{"compound": "Mg2Ir2Ge3", "space_group": "C2/m", "method": "r²SCAN", "closest Ir–Ge contact distance [Å]": 2.48, "closest Mg–Ir contact distance [Å]": 2.72}
{"compound": "Bi2ZnLa6", "space_group": "P-62m, #189", "method": "r2SCAN+rVV10", "ρ × λ (worst axis) [×10⁻¹⁶ Ω m²]": 67.0, "transport spin polarisation [%]": 73}
{"compound": "TlBi3O4I2", "space_group": "Amm2", "method": "r²SCAN", "hull distance [meV/atom]": 34, "cohesive energy [eV atom⁻¹]": 3.39, "mass density [g cm⁻³]": 8.18, "ΔHf (incl. SOC) [eV atom⁻¹]": -0.959}
{"compound": "Fr2VOF4·H2O", "space_group": "C2/c", "method": "r2SCAN+U", "magnetization M [μ_B/atom]": 0.09}
{"compound": "AlMgYCa", "space_group": "P4mm, #99", "method": "r²SCAN", "mean net atomic charge of Ca from Bader analysis [e]": 1.24, "mean net atomic charge of Y from Bader analysis [e]": 1.22, "mean net atomic charge of Mg from Bader analysis [e]": -0.71, "mean net atomic charge of Al from Bader analysis [e]": -1.74}
{"compound": "NaLaSeS", "space_group": "R3m", "method": "r2SCAN+rVV10", "mean net atomic charge of Na from Bader analysis [e]": 0.86, "mean net atomic charge of La from Bader analysis [e]": 1.88, "mean net atomic charge of Se from Bader analysis [e]": -1.35, "mean net atomic charge of S from Bader analysis [e]": -1.39}
{"compound": "K2Pd3ThS6", "space_group": "Fmmm", "method": "r2SCAN+rVV10", "E_form [eV atom⁻¹]": -1.21}
{"compound": "Bi2La6SbTe3", "space_group": "C2/m, #12", "method": "r2SCAN+rVV10", "average volume per atom [Å³/atom]": 34.8}
{"compound": "Ca2Pd4Sb3", "space_group": "Cmce", "system": "121Sb Mössbauer spectrum", "method": "r²SCAN", "mean IS (vs. InSb) [mm/s]": 0.47}
{"compound": "ordered PbSe0.2S0.8", "space_group": "C2/m, #12", "method": "r2SCAN+rVV10", "Se-site Vzz [×10²¹ V/m²]": -1.67, "ηQ(Se)": 0.72}
{"compound": "LiErS2", "space_group": "R-3m", "method": "r2SCAN shifted to the HSE06 gap", "zero-frequency electronic refractive index": 2.31, "high-frequency dielectric constant ε∞": 5.33, "optical constant n at 589 nm": 2.41, "birefringence Δn at long wavelengths": 0.092, "refractive-index anisotropy at 589 nm": 0.113, "νd": 17}
{"compound": "Zn3Ag2La", "space_group": "P6/mmm, #191", "method": "r²SCAN", "optical dielectric constant (real part, 633 nm)": -6.4, "imaginary part of the dielectric function at 633 nm": 19}
{"compound": "Ba3MgZn8", "space_group": "P3m1", "method": "r²SCAN", "average volume per atom [Å³/atom]": 23.6}
{"compound": "PbSr3Te4", "space_group": "Pmmm, #47", "method": "r2SCAN+rVV10", "E_form [eV atom⁻¹]": -1.64}
{"compound": "TiLaSi3", "space_group": "P6_3/mmc, #194", "method": "r²SCAN", "remark": "metallic, and in good metals electrons carry most of the heat", "electronic thermal conductivity LσT at 300 K (Wiedemann–Franz) [W/mK]": 31, "B/G": 1.36, "speed of sound (longitudinal) [km/s]": 6.67, "S-wave velocity VS [km/s]": 4.07, "average speed of sound [km/s]": 4.49, "ΘD [K]": 498, "κL,min [W/mK]": 1.1}
{"compound": "Ga3CoHf3Ge2", "space_group": "P-62m, #189", "method": "r²SCAN", "Hf-site Vzz [×10²¹ V/m²]": -5.83, "ηQ(Hf)": 0.12, "magnitude of e²qQ/h at the Hf site [MHz]": 475, "highest Hf NQR frequency [MHz]": 102, "Co-site Vzz [×10²¹ V/m²]": 0.50, "ηQ(Co)": 0.00}